{"formula": "C2 Re3 Ta1", "sg": "#187", "xc": "r2SCAN", "magnetization M [Bohr magnetons per atom]": 0.00}
{"formula": "N5 Sc4 Ti1", "sg": "#87", "xc": "PBEsol", "magnetization M [Bohr magnetons per atom]": 0.00}
{"formula": "Al1 Fe1 Rh1 Ti1", "sg": "#131", "xc": "r2SCAN", "magnetization M [Bohr magnetons per atom]": 0.00}
{"formula": "Ca1 Mg2 Rh1", "sg": "#62", "xc": "r2SCAN", "magnetization M [Bohr magnetons per atom]": 0.00}
{"formula": "Ba2CdTaO6", "sg": "Fm-3m", "xc": "r2SCAN+D3", "magnetization M [Bohr magnetons per atom]": 0.00}
{"formula": "selenium", "sg": "#13", "xc": "r2SCAN+rVV10", "magnetization M [Bohr magnetons per atom]": 0.00}
{"formula": "CaLu4Hf3N8", "sg": "R-3m", "xc": "r2SCAN", "magnetization M [Bohr magnetons per atom]": 0.00}
{"formula": "Al1 Se8 Ta4", "sg": "#216", "xc": "r2SCAN+rVV10", "magnetization M [Bohr magnetons per atom]": 0.00}
{"formula": "ordered Ga0.5Al0.5S", "sg": "#160", "xc": "r2SCAN+rVV10", "magnetization M [Bohr magnetons per atom]": 0.00}
{"formula": "In8PbSn2", "sg": "I4/mmm", "xc": "PBEsol", "magnetization M [Bohr magnetons per atom]": 0.00}
{"formula": "Mn5 Ni1", "sg": "#38", "xc": "r2SCAN", "magnetization M [Bohr magnetons per atom]": 0.00}
{"formula": "Ac2 Cr1 O6", "sg": "#15", "xc": "r2SCAN+U", "magnetization M [Bohr magnetons per atom]": 0.00}
{"formula": "As2 Mg1 Sn2", "sg": "#166", "xc": "vdW-DF-cx", "magnetization M [Bohr magnetons per atom]": 0.00}
{"formula": "Pb1 S3 Zr1", "sg": "#62", "xc": "r2SCAN+rVV10", "magnetization M [Bohr magnetons per atom]": 0.00}
{"formula": "Al1 O6 Ta3", "sg": "#182", "xc": "r2SCAN", "magnetization M [Bohr magnetons per atom]": 0.00}
{"formula": "Be3 F3 O3 Sc1", "sg": "#146", "xc": "r2SCAN", "magnetization M [Bohr magnetons per atom]": 0.00}
{"formula": "tellurium dioxide", "sg": "#29", "xc": "r2SCAN+D4", "magnetization M [Bohr magnetons per atom]": 0.00}
{"formula": "As4 Cu1 Ga1 Si2", "sg": "#82", "xc": "HSE06", "magnetization M [Bohr magnetons per atom]": 0.00}
{"formula": "Fe2Cr3O12", "sg": "P21/c", "xc": "r2SCAN+U", "magnetization M [Bohr magnetons per atom]": 0.00}
{"formula": "As2 O8 Sr1 Zn2", "sg": "#14", "xc": "r2SCAN", "magnetization M [Bohr magnetons per atom]": 0.00}
{"formula": "B2 Ge1 O6 Zn1", "sg": "#148", "xc": "r2SCAN", "magnetization M [Bohr magnetons per atom]": 0.00}
{"formula": "Ba4 Ga1 N4 Zn1", "sg": "#65", "xc": "optB86b-vdW", "magnetization M [Bohr magnetons per atom]": 0.00}
{"formula": "cubic dizirconium carbide", "xc": "r2SCAN", "magnetization M [Bohr magnetons per atom]": 0.00}
{"formula": "sodium sulfite", "sg": "#147", "xc": "HSE06+D3", "magnetization M [Bohr magnetons per atom]": 0.00}